Calculated properties

crystal & symmetry & system & functional & compression modulus [GPa] & expt. \\
\hline
half-Heusler ScAuSn & F-43m & - & r2SCAN & 101 & - \\
ordered Mg0.5Zn0.5O & P3m1 & - & PBE & 122 & - \\
PtCoNi6 & P4/mmm & - & SevenNet-l3i5 (machine-learned potential) & 233 & - \\
GeSi5 & P3m1 & - & PBE & 83 & - \\
ordered InAl0.5Ga0.5O3 & R3 & - & MACE-MPA-0 (machine-learned potential) & 168 & - \\
L12 Pd3Mn & Pm-3m & - & PBE & 151 & - \\
elemental silicon-III & - & - & PBEsol & 92 & bulk modulus 117 GPa (Si-III (bc8), pressure derivative fixed at 5, compression) \\
MoRu2Al & Fm-3m & - & PBE & 243 & - \\
lanthanum metal & Fm-3m & at a pressure of 8 GPa & PBEsol+D3(BJ) & 56 & La (P63/mmc) at ambient pressure: bulk modulus 28 GPa (293 K, adiabatic) \\
palladium & Fm-3m & - & EAM (force field) & 195 & bulk modulus 187 GPa (fcc) \\
SnSi9 & Imm2 & - & GFN1-xTB (tight binding) & 83 & - \\
Au4NBr & P-43m & - & LDA & 87 & - \\
Al3P2Sb & Imm2 & on the lattice of Ga3P2Sb & PBE & 69 & - \\
Janus SnSSe & P3m1 & - & optB88-vdW & 34 & - \\
Fe3Ge & Pm-3m & - & PBEsol & 212 & - \\
Cd4SeTe3 & P-4m2 & on the lattice of Hg4SeTe3 & MACE-MPA-0 (machine-learned potential) & 32 & - \\
W3MnCo4P4 & Pm & - & MACE-MPA-0 (machine-learned potential) & 213 & - \\
FeNi4S8 & R-3m & - & PET-OMat-S (machine-learned potential) & 60 & - \\
TiNbAl6 & C2/m & - & PET-OMat-S (machine-learned potential) & 115 & - \\
MgHg5S6 & P3m1 & - & PET-OMat-S (machine-learned potential) & 50 & - \\
TaSiC2 & P3m1 & - & PET-OMat-S (machine-learned potential) & 194 & - \\
Rb3BrI2 & P4/mmm & - & PBEsol & 15 & - \\
K & Im-3m & - & PBE+D4 & 7 & bulk modulus 3.1 GPa (bcc, 298 K) \\
Cr2CoPd & P4/mmm & - & PET-OMat-S (machine-learned potential) & 185 & - \\